{"formula": "Ca4TiTa3N8", "sg": "R-3m", "xc": "r2SCAN", "plasma energy ħω_p [eV]": 4.69, "root-mean-square Fermi velocity [×10⁵ m/s]": 5.89, "ρ·λ [×10⁻¹⁶ Ω m²]": 13.7, "lowest plasma frequency ω_p [eV]": 3.78, "largest principal plasma frequency [eV]": 5.08, "ρλ along the most favorable axis [×10⁻¹⁶ Ω m²]": 11.9}
{"formula": "La3Ge3Cl2", "sg": "C2/m, No. 12", "xc": "r2SCAN+rVV10", "per-atom electron population of the occupied La(5d) states": 2.0, "DOS-weighted average of E − E_F over occupied La 5d states [eV]": -3.05, "per-atom electron population of the occupied La(4f) states": 0.2, "DOS-weighted average of E − E_F over occupied La 4f states [eV]": -2.46, "per-atom electron population of the occupied Ge(4s) states": 1.3, "DOS-weighted average of E − E_F over occupied Ge 4s states [eV]": -8.61}
{"formula": "ZrNiRhAl", "sg": "F-43m, No. 216", "xc": "r2SCAN", "per-atom electron population of the occupied Al(3p) states": 2.4, "DOS-weighted average of E − E_F over occupied Al 3p states [eV]": -3.32}
{"formula": "AuScSnSeS2", "sg": "Cmcm, No. 63", "xc": "r2SCAN", "hole effective mass along b [m_0]": 0.19, "a-axis hole effective mass [m_0]": 0.47, "c-axis hole mass m_h,c [m_0]": 2.7}